An O atom (bonded to 2 Ga and 2 Zn; 3.57 Å from the defect) at interstitial H (charge +1; as a hydroxyl; nearest metals Zn at 2.4 Å, Zn at 2.5 Å, In at 2.7 Å, Ga at 3.5 Å and In at 3.6 Å) in amorphous InGaZnO4 with a low mass density of 5.24 g cm⁻³ was studied in HSE06 on r2SCAN geometries (remark: such values missed their lab check; a learned potential made the glass), where its C_Q (e²qQ/h) of ¹⁷O equals 2.11 MHz.
An O atom (bonded to 2 In and 1 Ga; 3.73 Å from the defect) at interstitial H (charge -1; as a hydroxyl; nearest metals In at 2.6 Å, Ga at 2.8 Å, Ga at 2.8 Å, In at 2.9 Å and Ga at 3.0 Å) in amorphous In-Ga oxide (In:Ga = 3:1) was studied in r2SCAN (remark: such values missed their lab check; a learned potential made the glass; it may ionize in a larger cell; metals trap two of the electrons, and in HSE06 such forms are almost never as stable as charge +1), where its C_Q (e²qQ/h) of ¹⁷O equals 5.68 MHz and its η (EFG) equals 0.61.
An O atom (bonded to 4 In at 2.07 to 2.36 Å) in a-In-Zn-O (cation ratio In:Zn = 1:1) (defect-free, quenched sample 4) was studied in HSE06 on r2SCAN geometries (remark: such values missed their lab check; a learned potential made the glass), where its C_Q (e²qQ/h) of ¹⁷O equals 3.17 MHz.
An O atom (bonded to 1 In, 1 Ga and 1 Zn; 3.97 Å from the defect) at interstitial H (charge +1; as a hydroxyl; nearest metals Zn at 2.2 Å, Ga at 2.4 Å, Zn at 2.4 Å, In at 2.6 Å and In at 2.8 Å) in amorphous In-Ga-Zn oxide (In:Ga:Zn = 2:1:1) was studied in LAK on r2SCAN geometries (remark: such values missed their lab check; a learned potential made the glass), where its C_Q (e²qQ/h) of ¹⁷O equals 4.16 MHz.
Within LAK on r2SCAN geometries, an O atom (bonded to 2 In, 1 Ga and 1 Zn at 1.84 to 2.44 Å) in amorphous In-Ga-Zn-O (In:Ga:Zn = 2:2:1) (defect-free, quenched sample 8) (remark: such values missed their lab check; a learned potential made the glass; the sign means little, as η is near 1) is found to have a C_Q (e²qQ/h) of ¹⁷O of -3.06 MHz.
Within HSE06 on r2SCAN geometries, an O atom (bonded to 3 In and 1 Zn at 1.99 to 2.28 Å) in amorphous In-Zn oxide (In:Zn = 2:1) (defect-free, quenched sample 2) (remark: such values missed their lab check; a learned potential made the glass) is found to have a C_Q (e²qQ/h) of ¹⁷O of -0.96 MHz.
Within LAK on r2SCAN geometries, an O atom (bonded to 2 In and 2 Ga; 3.21 Å from the defect) at interstitial H (charge -1; as a hydroxyl; nearest metals Ga at 2.3 Å, Ga at 2.5 Å, In at 2.7 Å, Ga at 2.9 Å and In at 3.1 Å) in a-In-Ga-O (cation ratio In:Ga = 1:2) (remark: such values missed their lab check; a learned potential made the glass; metals trap two of the electrons, and in HSE06 such forms are almost never as stable as charge +1) is found to have a C_Q (e²qQ/h) of ¹⁷O of -1.04 MHz.
Within r2SCAN, an O atom (bonded to 2 In and 1 Ga at 1.82 to 2.18 Å) in amorphous In-Ga-Zn oxide (In:Ga:Zn = 3:1:1) (defect-free, quenched sample 3) (remark: such values missed their lab check; a learned potential made the glass) is found to have a C_Q (e²qQ/h) of ¹⁷O of 3.62 MHz and a η (EFG) of 0.23.
An O atom (bonded to 4 In at 2.13 to 2.23 Å) in amorphous In-Ga-Zn-O (In:Ga:Zn = 5:1:6) (defect-free, quenched sample 1) was studied in HSE06 on r2SCAN geometries (remark: such values missed their lab check; a learned potential made the glass), where its C_Q (e²qQ/h) of ¹⁷O equals 2.22 MHz.
Within LAK on r2SCAN geometries, an O atom (bonded to 2 In and 1 Ga; 3.62 Å from the defect) at interstitial H (charge -1; as H on metal; nearest metals In at 1.7 Å, Ga at 2.9 Å, In at 3.0 Å, In at 3.4 Å and In at 3.4 Å) in amorphous In-Ga-Zn-O (In:Ga:Zn = 3:1:2) (remark: such values missed their lab check; a learned potential made the glass; usually not the lowest form at this charge) is found to have a C_Q (e²qQ/h) of ¹⁷O of 4.21 MHz.
An O atom (bonded to 3 In and 1 Zn; 2.95 Å from the defect) at interstitial H (charge -1; as a hydroxyl; nearest metals Zn at 2.4 Å, Zn at 2.4 Å, In at 2.7 Å, In at 2.7 Å and Ga at 2.7 Å) in amorphous In-Ga-Zn oxide (In:Ga:Zn = 5:1:3) was studied in LAK on r2SCAN geometries (remark: such values missed their lab check; a learned potential made the glass; it may ionize in a larger cell; metals trap two of the electrons, and in HSE06 such forms are almost never as stable as charge +1; the sign means little, as η is near 1), where its C_Q (e²qQ/h) of ¹⁷O equals -1.16 MHz.
Within LAK on r2SCAN geometries, an O atom (bonded to 4 In; 3.01 Å from the defect) at interstitial H (charge -1; as H on metal; nearest metals In at 1.9 Å, In at 2.2 Å, In at 2.6 Å, In at 3.2 Å and In at 3.3 Å) in amorphous In-Ga-Zn-O (In:Ga:Zn = 10:1:1) (remark: such values missed their lab check; a learned potential made the glass; usually not the lowest form at this charge; the sign means little, as η is near 1) is found to have a C_Q (e²qQ/h) of ¹⁷O of 2.18 MHz.
An O atom (bonded to 3 Ga at 1.85 to 1.91 Å) in amorphous Ga-Zn oxide (Ga:Zn = 2:1) (defect-free, quenched sample 1) was studied in r2SCAN with semicore states (remark: such values missed their lab check; a learned potential made the glass), where its C_Q (e²qQ/h) of ¹⁷O equals 5.14 MHz.
Within LAK on r2SCAN geometries, an O atom (bonded to 3 Ga at 1.89 to 1.94 Å) in amorphous Ga2O3 (defect-free, quenched sample 2) (remark: such values missed their lab check; a learned potential made the glass) is found to have a C_Q (e²qQ/h) of ¹⁷O of 5.31 MHz.
Within HSE06 on r2SCAN geometries, an O atom (of a hydroxyl; neighbours Ga at 1.99 Å (which has 5 O), Zn at 2.01 Å (4 O), Zn at 2.18 Å (5 O); H at 0.979 Å; 0.98 Å from the defect) at interstitial H (charge +1; as a hydroxyl; nearest metals Zn at 2.4 Å, Ga at 2.5 Å, Zn at 2.7 Å, Zn at 2.7 Å and Zn at 2.7 Å) in amorphous In-Ga-Zn-O (In:Ga:Zn = 1:1:4) (remark: such values missed their lab check; a learned potential made the glass; includes a lasting rearrangement of the glass) is found to have a C_Q (e²qQ/h) of ¹⁷O of -6.23 MHz and a η (EFG) of 0.10.
An O atom (bonded to 1 In and 2 Zn; 2.99 Å from the defect) at an O vacancy holding two H (charge 0; as two H on metals; the missing O was bonded to 1 Ga and 3 Zn; nearest metals Zn at 2.0 Å, Zn at 2.1 Å, Ga at 2.6 Å, Zn at 2.8 Å and Zn at 3.3 Å) in amorphous In-Ga-Zn oxide (In:Ga:Zn = 1:3:6) was studied in LAK on r2SCAN geometries (remark: such values missed their lab check; a learned potential made the glass), where its C_Q (e²qQ/h) of ¹⁷O equals 4.91 MHz.
An O atom (bonded to 1 In and 2 Zn at 1.90 to 2.03 Å) in a-In-Zn-O (cation ratio In:Zn = 1:2) (defect-free, quenched sample 2) was studied in r2SCAN with semicore states (remark: such values missed their lab check; a learned potential made the glass), where its C_Q (e²qQ/h) of ¹⁷O equals 4.17 MHz.
Within LAK on r2SCAN geometries, an O atom (bonded to 1 Ga and 3 Zn; 2.81 Å from the defect) at interstitial H (charge -1; as H on metal; nearest metals Zn at 1.6 Å, Zn at 1.8 Å, Zn at 2.6 Å, Ga at 2.9 Å and Zn at 3.2 Å) in a-Ga-Zn-O (cation ratio Ga:Zn = 1:5) (remark: such values missed their lab check; a learned potential made the glass; usually not the lowest form at this charge) is found to have a C_Q (e²qQ/h) of ¹⁷O of -3.20 MHz.
Within HSE06 on r2SCAN geometries, an O atom (bonded to 1 In and 2 Ga; 3.53 Å from the defect) at an O vacancy holding two H (charge 0; as two H on metals; the missing O was bonded to 1 Ga and 3 Zn; nearest metals Ga at 1.8 Å, Zn at 2.0 Å, Zn at 2.2 Å, Zn at 2.2 Å and Ga at 3.0 Å) in amorphous In-Ga-Zn-O (In:Ga:Zn = 1:3:2) (remark: such values missed their lab check; a learned potential made the glass) is found to have a C_Q (e²qQ/h) of ¹⁷O of 5.71 MHz.
An O atom (bonded to 1 Ga and 2 Zn; 3.81 Å from the defect) at an O vacancy (charge +2; the missing O was bonded to 1 Ga and 2 Zn; nearest metals Zn at 2.0 Å, Ga at 2.1 Å, Zn at 2.3 Å, In at 3.5 Å and Ga at 3.6 Å) in amorphous In-Ga-Zn-O (In:Ga:Zn = 4:2:3) was studied in LAK on r2SCAN geometries (remark: such values missed their lab check; a learned potential made the glass; the sign means little, as η is near 1), where its C_Q (e²qQ/h) of ¹⁷O equals 2.65 MHz.
Within HSE06 on r2SCAN geometries, an O atom (bonded to 3 In and 1 Zn; to 2 In and 1 Zn without the defect; 3.89 Å from the defect) at an O vacancy holding one H (charge +1; as H on metal; the missing O was bonded to 1 In and 2 Ga; nearest metals Ga at 2.1 Å, Ga at 2.4 Å, In at 2.7 Å, Zn at 3.2 Å and Zn at 3.2 Å) in amorphous In-Ga-Zn oxide (In:Ga:Zn = 2:1:2) (remark: such values missed their lab check; a learned potential made the glass) is found to have a C_Q (e²qQ/h) of ¹⁷O of -2.11 MHz.
Within r2SCAN with semicore states, an O atom (bonded to 3 Ga at 1.80 to 2.05 Å) in amorphous In-Ga-Zn-O (In:Ga:Zn = 1:4:1) (defect-free, quenched sample 2) (remark: such values missed their lab check; a learned potential made the glass) is found to have a C_Q (e²qQ/h) of ¹⁷O of 5.01 MHz.
Within r2SCAN, an O atom (of a hydroxyl; neighbours Ga at 1.90 Å (which has 4 O), Ga at 1.90 Å (4 O); H at 1.002 Å; 1.0 Å from the defect) at an O vacancy holding two H (charge +2; as one H on metal and a hydroxyl; the missing O was bonded to 1 In and 2 Ga; nearest metals In at 2.0 Å, Ga at 2.2 Å, Ga at 2.2 Å, Ga at 3.2 Å and In at 3.3 Å) in a-In-Ga-O (cation ratio In:Ga = 1:1) (remark: such values missed their lab check; a learned potential made the glass; the structure isn't a minimum in HSE06) is found to have a C_Q (e²qQ/h) of ¹⁷O of 5.99 MHz and a η (EFG) of 0.29.
An O atom (bonded to 4 In at 2.06 to 2.36 Å) in a-In-Zn-O (cation ratio In:Zn = 5:1) (defect-free, quenched sample 2) was studied in LAK on r2SCAN geometries (remark: such values missed their lab check; a learned potential made the glass), where its C_Q (e²qQ/h) of ¹⁷O equals -2.20 MHz.